First-principles data

VCo6Ge3Si3 (P6mm) / DFT-PBEsol / magnetic moment per atom 0.1 μ_B/atom
Cr3Tl2Se6O18 (P1) / DFT-r2SCAN / magnetic moment per atom 0.1 μ_B/atom
BaGdAuAl3 (Fddd) / PBE+U / magnetic moment per atom 0.0 μ_B/atom
EuBaHfTiO6 (F-43m), -1% equibiaxial strain in (001) / DFT-PBE / magnetic moment per atom 0.7 μ_B/atom